With DFT (r2SCAN), we obtain for an H atom (of a hydroxyl; nearest O at 0.967 and 2.50 Å; its O has Zn at 2.05 Å (which has 4 O), In at 2.12 Å (5 O)) at interstitial H (charge +1; as a hydroxyl; nearest metals In at 2.5 Å, Zn at 2.6 Å, Zn at 2.8 Å, Ga at 2.9 Å and Zn at 3.2 Å) in amorphous InGaZnO4 of low density (5.53 g/cm³) (remark: such values missed their lab check, which had only other elements; a learned potential made the glass) a C_Q (e²qQ/h) of ²H of 0.303 MHz and an EFG asymmetry parameter η of 0.04.